DFT results

DFT (r2SCAN) gives orthorhombic BaPt<sub>2</sub>Ga<sub>4</sub> in Immm a C<sub>abs</sub>/V of a small sphere in water (400–700 nm) of 23 μm²/μm³ and a C<sub>abs</sub>/V of a small sphere in water (700–1350 nm) of 4.8 μm²/μm³.